a-In–Ga–Zn–O with cation ratio In:Ga:Zn = 3:1:2, H atom (neighbours In at 1.81 Å (which has 5 O); nearest O at 2.69 and 2.72 Å) at an O vacancy with one H 2.1 Å away (charge -1; as H on metal; the missing O was bonded to 3 In; the metals nearest to the vacant site are In at 1.8 Å, In at 2.1 Å, In at 2.5 Å, In at 3.7 Å and In at 3.7 Å) by HSE06 on r²SCAN geometries (remark: such values missed their lab check, which had only other elements; a learned potential made the glass; the structure isn't a minimum in HSE06; it may ionize in a larger cell; metals trap two of the electrons, and in HSE06 such forms are almost never as stable as charge +1) -> quadrupole coupling C_Q of ²H 0.044 MHz, field-gradient asymmetry η 0.25
O3 adsorbed on Rh(100) by rev-vdW-DF2 (remark: a stray imaginary mode, so a lower structure may lie near; some starts fell apart, so it may be short-lived) -> zero-point energy change on adsorption -0.01 eV, net Bader charge on the adsorbate -0.93 e, work function change on adsorption (one adsorbate per 1.16 nm²) 0.21 eV, highest harmonic wavenumber of the adsorbate 641 cm-1
a-In–Ga–Zn–O with cation ratio In:Ga:Zn = 1:4:1, O atom (bonded to 2 Ga and 1 Zn; 3.08 Å from the defect) at interstitial H (charge +1; as a hydroxyl; nearest metals Ga at 2.3 Å, Ga at 2.6 Å, In at 2.7 Å, Zn at 3.0 Å and Ga at 3.2 Å) by r²SCAN (remark: not checked against measurements; a learned potential made the glass; without the cell's charged background, about 0.2 eV higher per unit of positive charge; with the core hole its sign may differ) -> initial-state O 1s binding-energy shift (relative to its element's mean in the defect-free film) 0.59 eV, initial-state O 1s binding-energy shift (relative to the same atom without the defect) 0.23 eV
Al3Pd2 [P-3m1], decohesion between adjacent (10-10) planes, D5_13 structure, cut at an interplanar spacing of 1.22 Å, one fracture surface Al-terminated, the other terminated by both Pd and Al by r²SCAN -> traction (at a rigid opening of 0.15 Å) 10.9 GPa, traction (at a rigid opening of 0.3 Å) 16.9 GPa, traction (at a rigid opening of 0.45 Å) 19.8 GPa, traction (at a rigid opening of 0.6 Å) 20.5 GPa, traction (at a rigid opening of 0.8 Å) 19.4 GPa, traction (at a rigid opening of 1.05 Å) 16.8 GPa
Ge4Se3S [P-1], Ir on Ge's site, an ordered alloy, on the 2i site with 1 S + 2 Se neighbours at a mean 2.53 Å by DD-RSH-CAM (remark: a charge may not be stable) -> emission width at 300 K (electron capture at charge +1) 0.29 eV
In-Zn-O in the amorphous phase (In:Zn at. ratio 1:5), O atom (bonded to 1 In and 3 Zn; 2.67 Å from the defect) at interstitial H (charge -1; as H on metal; nearest metals Zn at 1.6 Å, Zn at 1.8 Å, Zn at 2.2 Å, Zn at 3.3 Å and Zn at 3.3 Å) by HSE06 on r²SCAN geometries (remark: such values missed their lab check; a learned potential made the glass; usually not the lowest form at this charge; includes a lasting rearrangement of the glass) -> quadrupole coupling C_Q of ¹⁷O -3.10 MHz
aqueous Ga-Sb scission with H3PO4 as the etching species (GaCl2(H2O)-SbH2 cluster for GaSb), pathway with the entering group first bound to the metal, at 1 M etchant with 3 more explicit waters by r²SCAN-D4/SMD//B3LYP-D4 (remark: this method missed its lab check; the metal has fewer neighbors than in many solids, so may react far more easily than its film; the metal may hold too few waters; ωB97M-V's barriers on metals are below measured ones) -> Gibbs energy barrier at 25 °C (largest rise from the reactants or any minimum reached first) 78.9 kJ/mol, log10 of the Eyring rate per bond in s⁻¹ (25 °C, 1 mol/L of etchant) -1.0
AlN, pair made of a substitutional hafnium impurity at the aluminum site and a substitutional zirconium impurity at the aluminum site (Hf(Al)–Zr(Al)), charge -1, spin 1/2, about Cs symmetry, nucleus: Hf with 5 N at 2.08 to 2.86 Å, part of the defect, 2.78 Å from the atom with the most spin by HSE06 (remark: hardly checked against measurements for such a metal; the isotropic part lacks core polarization) -> isotropic ¹⁷⁷Hf hyperfine coupling a 36.6 MHz, axial ¹⁷⁷Hf hyperfine coupling b (A∥ = a + 2b) 13.5 MHz
gas-phase dissociation Te(NHMe)(NEtMe)⁻ → Te(NHMe)⁻ + NEtMe by ωB97M-V//ωB97X-D3(BJ) (remark: not checked against measurements) -> dissociation energy at 0 K 0.50 eV
substitutional H at the O site in an amorphous Al2O3 stack between TiN(001) electrodes with 5.2 extra O/nm², in amorphous Al2O3, 8.8 Å from the outermost electrode layer at interface 1, site with 3 Al nearest neighbours, areal density 8.6×10¹³ cm⁻² by r²SCAN (remark: one site in one model; includes another atom's leaving its site) -> charge state at the electrode's Fermi level 1 e, number of Bader electrons that the electrode gains from the defect 0.34, Bader charge of the H atom -0.80 e, length of the H atom's shortest bond, to Al 1.700 Å
amorphous SiO2 with 4.1 OH/nm², band of the C-C stretch of CH bonded to two C and Ru (mixed with the bend of CH bonded to two C and Ru; 3 modes per cell) at the reacting site before the step O-H* + O-Ru(EtCp)* → (O)2Ru* + EtCpH (earlier: Ru(EtCp)(dmpd) binds at O-H and loses dmpd as Hdmpd; dmpd = 2,4-dimethylpentadienyl), supercell cross-section 1.5 nm² by r²SCAN+rVV10 (remark: not checked against measurements; one small patch, and a learned potential made the glass) -> infrared intensity (per cell, field normal to the surface) 2.9 km/mol
monoclinic HfO2 [P21/c], F on O's site next to Ti on Hf's site, charge -1, spin 1, on the O site with 3 Hf at a mean 2.08 Å, about C1 symmetry, nucleus: O with 3 Hf at 2.10 to 2.19 Å and 1 Ti at 2.23 Å, 2.23 Å from the atom with the most spin by PBEsol on HSE06 geometries (remark: the sign means little, as η is near 1) -> quadrupole coupling eQVzz/h of ¹⁷O 0.33 MHz
amorphous In-Ga-Zn oxide (In:Ga:Zn = 1:2:1), Ga atom (bonded to 5 O; 3.52 Å from the defect) at an O vacancy holding one H (charge -1; as H on metal; the missing O was bonded to 1 In and 2 Zn; nearest metals Zn at 1.7 Å, Zn at 1.9 Å, In at 2.3 Å, Ga at 3.3 Å and Ga at 3.7 Å) by r²SCAN (remark: such values missed their lab check; a learned potential made the glass; metals trap two of the electrons, and in HSE06 such forms are almost never as stable as charge +1) -> quadrupole coupling C_Q of ⁷¹Ga 11.4 MHz, field-gradient asymmetry η 0.82
cubic diamond (C), substitutional chromium atom (Cr(C)), M_tot = 2 μ_B at q = 0, M_tot = 1 μ_B at q = -1 by HISS (remark: such values missed their lab check) -> relaxation energy (charge 0, from the geometry of charge -1) 0.03 eV, Huang Rhys factor (charge 0, from the geometry of charge -1) 0.33, effective phonon energy (charge 0, along the 0/-1 configuration coordinate) 90 meV, relaxation energy (charge -1, from the geometry of charge 0) 0.03 eV, Huang Rhys factor (charge -1, from the geometry of charge 0) 0.32, effective phonon energy (charge -1, along the 0/-1 configuration coordinate) 90 meV
substitutional B on the C sublattice with added H, close to the interface of SiO2 on 4H-SiC(11-20), depth 2.2 Å in 4H-SiC, interface 1 by r²SCAN (remark: one site in one model; a metastable level in HSE06; the same calculation in HSE06 missed its lab check) -> transition level above valence band of 4H-SiC (+1/0) 0.03 eV
self-supported h-BN sheet one atomic layer thick, one impact of a neutral 35 eV Ar atom, perpendicular impact aimed 0.71 Å off a top B and 0.73 Å off a top N, slab held at 0 K, depths counted downward from the highest host atom, negative above it by r²SCAN molecular dynamics (remark: one trajectory, not a mean) -> kinetic energy of the slab (at 1 fs) 0.00 eV, kinetic energy of the slab (at 6 fs) 0.00 eV, kinetic energy of the slab (at 11 fs) 0.04 eV, kinetic energy of the slab (at 16.4 fs) 1.28 eV, kinetic energy of the slab (at 21.9 fs) 9.64 eV, kinetic energy of the slab (at 25.6 fs) 17.32 eV